Computed values

Q: What does DD-RSH-CAM give for a Mg substitutional on Ti (Mg$_\text{Ti}$) in tetragonal lead titanate in #99 (remark: may be too deep)?
A: The trap level E$_t$ − E$_v$ (1−/0) is 0.38 eV, the trap depth E$_c$ − E$_t$ (1−/0) is 3.50 eV, the trap level E$_t$ − E$_v$ (2−/1−) is 0.64 eV and the trap depth E$_c$ − E$_t$ (2−/1−) is 3.24 eV.

Q: What does r²SCAN+rVV10 give for a surface Si atom (bonded to 3 Co and 3 Si, and to Cl of the adsorbate; 0.1 Å below the adsorbate-free surface's top heavy atom) beside reacted AlMe2Cl (split into CH3AlCl (on Co and Si) and CH3 (on Si)) on bare CoSi2(111), ending in a Si-Co-Si trilayer (coverage 0.91 per nm²) (remark: other products may be lower)?
A: The Si-Co bond length (min) is 2.24 angstrom, the maximum Si–Co bond length is 2.27 angstrom, the minimum bond distance r$_{min}$(Si–Si) is 2.57 angstrom, the largest bond length d(Si–Si) is 2.58 angstrom and the bond length between surface Si and adsorbate Cl is 2.38 angstrom.

Task: estimate the HSE06 on r²SCAN geometries result for an In atom (neighbours O at 2.01, 2.04, 2.06 and 2.16 Å; nearest metal Ga at 3.13 Å; 2.31 Å from the defect) at an O vacancy (charge +1; the missing O was bonded to 2 In and 1 Ga; nearest metals In at 1.7 Å, Ga at 2.0 Å, In at 2.3 Å, In at 3.0 Å and In at 3.4 Å) in non-crystalline In–Ga–Zn oxide with [In]:[Ga]:[Zn] = 3:1:1 (remark: not checked against measurements; a learned potential made the glass; it may ionize in a larger cell; this method's Ga and In couplings were 30 to 70% too small in two measured radicals; the isotropic part lacks core polarization; this form is never the stable one in HSE06).
Answer: isotropic hyperfine parameter a for In-115 247 MHz, ¹¹⁵In A-tensor principal value (smallest by absolute value) 234 MHz, principal ¹¹⁵In hyperfine coupling constant of intermediate magnitude 236 MHz and ¹¹⁵In hyperfine coupling tensor principal component (largest in magnitude) 271 MHz

Q: What does r²SCAN+rVV10 give for an unsupported ultrathin film of alpha-phase Ga$_2$O$_3$ (corundum, R$\bar{3}$c) consisting of 7 cation layers parallel to (11$\bar{2}$0) (indexed on a 5.0 × 5.0 × 13.4 Å cell, bare) (remark: not checked against measurements)?
A: The average bond length of 2-fold coordinated surface O is 1.81 angstrom, the average net atomic charge (Bader) of surface oxygen with 2 cation neighbors is -1.23 e, the average bond length of 3-fold coordinated surface O is 1.97 angstrom, the average net atomic charge (Bader) of surface oxygen with 3 cation neighbors is -1.26 e, the average bond length of 4-fold coordinated surface O is 2.05 angstrom and the average net atomic charge (Bader) of surface oxygen with 4 cation neighbors is -1.30 e.